Simulation summary

Compound	Functional	Remark	Forward activation barrier from the adsorbed reactant [eV]
the reaction cyclo[C(CH3)(NCH3)N(CH3)SiH2]* → SiH2C(CH3)(NCH3)2* on Ni/Si-terminated NiSi(010) (axes b < a < c)	RPBE//rev-vdW-DF2	a bond is so stretched that an adsorbate may be little more than its pieces; the barrier may be far too high, as the path may not begin at the reactant's lowest pose; only an estimate, as no saddle converged	0.19